DFT results

DFT (PBEsol) run on tetragonal NaAg₂GeSi in I4mm finished: mean atomic volume = 19.4 Å³/atom
mBEEF run on hexagonal Ti₆SnBi₂ in P6̄2m finished: mean atomic volume = 19.6 Å³/atom